Simulation summary

Calculations on ordered Ge0.125Si0.875C (space group No. 156) with GGA-PBE yield an electron effective mass of 0.35 m_e.

Calculations on Hf2Zr2SnS10 (space group No. 164) (+0.75% biaxial strain parallel to (0001)) with r2SCAN+rVV10 yield an electron effective mass of 0.66 m_e.

With GGA-PBEsol, we obtain for BaSrZr2O6 (space group No. 123) an electron effective mass of 0.49 m_e.

With PW91, we obtain for ZnLu2S4 (space group Fd-3m) an electron effective mass of 0.21 m_e.

Calculations on ZrSi5N8 (space group No. 6) with GGA-PBEsol yield an electron effective mass of 1.08 m_e.

Calculations on MgZnTi2O6 (space group No. 15) with GGA-PBE yield an electron effective mass of 2.30 m_e.

With AM05, we obtain for paraelectric lithium metatantalate (at 4 GPa) (remark: doubtful) an electron effective mass of 0.62 m_e.

With vdW-DF-cx, we obtain for Mg2PI (space group R3m) an electron effective mass of 0.19 m_e.

Calculations on In2SiGeO7 (space group Cm) (+1.6% uniaxial strain along [001]) with GGA-PBEsol yield an electron effective mass of 0.29 m_e.

Calculations on Ga2AlBN4 (space group No. 6) with GGA-PBEsol yield an electron effective mass of 0.36 m_e.

Calculations on paraelectric antimony sulphoiodide (uniaxial strain ∥ [010]: +2.4%) with LDA yield an electron effective mass of 0.29 m_e.

Calculations on Cu2PbO2 (space group No. 15) (applied [001]–[010] shear of +1.12%) with mBJ yield an electron effective mass of 0.45 m_e.

Calculations on Pb2ZrSnO6 (space group No. 38) (-3% biaxial strain parallel to (100)) with r²SCAN yield an electron effective mass of 0.34 m_e.

With vdW-DF-cx, we obtain for Cd3ZnTe2Se2 (space group Amm2) (-2.4% uniaxial strain along [001]) an electron effective mass of 0.07 m_e.

Calculations on KMgScH6 (space group No. 187) with GGA-PBEsol yield an electron effective mass of 0.56 m_e.

With GGA-PBE, we obtain for A-type lanthanum(III) oxide (+1.5% biaxial strain parallel to (0001)) an electron effective mass of 1.39 m_e.

Calculations on ordered Sr0.2Ca0.8S (space group No. 166) with GGA-PBEsol yield an electron effective mass of 0.40 m_e.

With mBJ, we obtain for BaNCOCl (space group P21/m) an electron effective mass of 1.67 m_e.

Calculations on dipotassium telluride (space group No. 225) (applied [001]–[110] shear of +2.25%) with r2SCAN+D3(BJ) yield an electron effective mass of 0.31 m_e.

With GGA-PBE, we obtain for rock-salt sodium bromide (at 6 GPa) an electron effective mass of 0.30 m_e.

With LDA, we obtain for ZnCdGa4O8 (space group No. 216) an electron effective mass of 0.22 m_e.

With GGA-PBE, we obtain for Rb2TeCl3Br3 (space group No. 160) (remark: doubtful) an electron effective mass of 0.47 m_e.

Calculations on lanthanum scandium oxide (space group No. 156) with SCAN yield an electron effective mass of 1.03 m_e.

Calculations on La3AgGeS7 (space group No. 173) with GGA-PBE (remark: doubtful) yield an electron effective mass of 1.09 m_e.

Calculations on ordered Hf0.5Zr0.5O2 (space group No. 11) (applied [001]–[010] shear of +3.38%) with GGA-PBE yield an electron effective mass of 0.90 m_e.

With r²SCAN, we obtain for Sr2BiNbO6 (space group No. 38) an electron effective mass of 0.84 m_e.

With optB88-vdW, we obtain for anhydrite (CaSO4) (space group Cmcm) (+1% biaxial strain in the (100) plane) an electron effective mass of 0.52 m_e.

With r²SCAN, we obtain for Rb2LiVS4 (space group No. 70) an electron effective mass of 1.71 m_e.

With AM05, we obtain for ordered Ge1.5Si1.5N4 (space group No. 174) ((0001) biaxial strain, ε∥ = -2.25%, ε⊥ = 0) an electron effective mass of 0.40 m_e.

With r²SCAN, we obtain for disodium carbonate (space group No. 12) ((001) biaxial strain, ε∥ = +3%, ε⊥ = 0) an electron effective mass of 0.61 m_e.

With GGA-PBEsol, we obtain for KLaTi2O6 (space group No. 38) (uniaxial strain ∥ [100]: +1%) (remark: doubtful) an electron effective mass of 0.60 m_e.

Calculations on Ga3B2P5 (space group R3m) with LDA yield an electron effective mass of 0.34 m_e.